Si(001)–SiO₂ interface model 2, Si atom (bonded to 4 Si at 2.33 to 2.35 Å; 3.1 Å from the defect's centre; 6.5 Å into the Si from the interface) at interstitial H (charge +1; 7.3 Å into the Si from the interface) in a stack; DFT-HSE06 (remark: one small model of the interface); ground-state IAO charge of Si -0.01 e